{"compound": "Ta2WN3", "space_group": "#174", "method": "PET-OMat-S (machine-learned potential)", "C44 [GPa]": 175.2, "isotropic Poisson ratio (VRH)": 0.290, "longitudinal acoustic velocity (polycrystalline average) [km s⁻¹]": 6.084, "polycrystalline transverse sound velocity [km s⁻¹]": 3.310, "Debye temperature from elastic constants [K]": 489.4}